First-principles data

| compound | symmetry | case | method | result | experiment |
|---|---|---|---|---|---|
| Cr3GaN | P-4m2, tetragonal | double counting: fixed, kelvin: 600 | PBEsol+DMFT at 600 K with a fixed double counting, paramagnetic | E_g (DMFT, paramagnetic) 0.0 eV; DMFT mass renormalization 3.2; coefficient of the T-linear electronic heat capacity per formula unit in DMFT 43.5 mJ/(mol K²); maximum single-axis long-lived local moment of the paramagnetic phase from DMFT 1.7 μB; maximum root-mean-square z component of the instantaneous local moment in DMFT 2.66 μB | - |
| MnRuOs | Amm2, orthorhombic | double counting: fixed, kelvin: 600 | PBEsol+DMFT at 600 K with a fixed double counting, paramagnetic | E_g (DMFT, paramagnetic) 0.0 eV; DMFT mass renormalization 1.7; coefficient of the T-linear electronic heat capacity per formula unit in DMFT 13.0 mJ/(mol K²); maximum single-axis long-lived local moment of the paramagnetic phase from DMFT 1.0 μB; maximum root-mean-square z component of the instantaneous local moment in DMFT 2.40 μB | - |
| VMnB4 | P6/mmm, hexagonal | double counting: fixed, kelvin: 600 | PBEsol+DMFT at 600 K with a fixed double counting, paramagnetic | E_g (DMFT, paramagnetic) 0.0 eV; maximum single-axis long-lived local moment of the paramagnetic phase from DMFT 2.2 μB; maximum root-mean-square z component of the instantaneous local moment in DMFT 2.75 μB | - |
| B2 nickel titanium | - | double counting: fixed, kelvin: 600 | PBEsol+DMFT at 600 K with a fixed double counting, paramagnetic | E_g (DMFT, paramagnetic) 0.0 eV; DMFT mass renormalization 1.3; coefficient of the T-linear electronic heat capacity per formula unit in DMFT 8.0 mJ/(mol K²); maximum single-axis long-lived local moment of the paramagnetic phase from DMFT 0.2 μB; maximum root-mean-square z component of the instantaneous local moment in DMFT 1.65 μB | TiNi (austenite, Pm-3m): band gap 0 eV (metallic, no gap) |
| KNi4Se4 | Cmmm, orthorhombic | u: 9.5, j: 1.08, double counting: fixed, kelvin: 600 | PBEsol+DMFT at 600 K with U = 9.5 eV, J = 1.08 eV and a fixed double counting, paramagnetic | E_g (DMFT, paramagnetic) 0.0 eV; DMFT mass renormalization 1.8; coefficient of the T-linear electronic heat capacity per formula unit in DMFT 50.6 mJ/(mol K²); maximum single-axis long-lived local moment of the paramagnetic phase from DMFT 0.3 μB; maximum root-mean-square z component of the instantaneous local moment in DMFT 1.09 μB | - |
| Ni8H | P-3m1 | double counting: fixed, kelvin: 600 | PBEsol+DMFT at 600 K with a fixed double counting, paramagnetic | E_g (DMFT, paramagnetic) 0.0 eV; DMFT mass renormalization 2.0; coefficient of the T-linear electronic heat capacity per formula unit in DMFT 159.6 mJ/(mol K²); maximum single-axis long-lived local moment of the paramagnetic phase from DMFT 0.3 μB; maximum root-mean-square z component of the instantaneous local moment in DMFT 1.05 μB | - |
| NaLaRu2O6 | R32 | double counting: following, kelvin: 600 | PBEsol+DMFT at 600 K, paramagnetic | E_g (DMFT, paramagnetic) 0.0 eV; DMFT mass renormalization 2.5; coefficient of the T-linear electronic heat capacity per formula unit in DMFT 45.4 mJ/(mol K²); maximum single-axis long-lived local moment of the paramagnetic phase from DMFT 1.2 μB; maximum root-mean-square z component of the instantaneous local moment in DMFT 1.85 μB | - |
| LiCoF4 | P21/c | double counting: following, kelvin: 600 | PBEsol+DMFT at 600 K, paramagnetic | E_g (DMFT, paramagnetic) 4.5 eV; maximum single-axis long-lived local moment of the paramagnetic phase from DMFT 3.8 μB; maximum root-mean-square z component of the instantaneous local moment in DMFT 3.83 μB | - |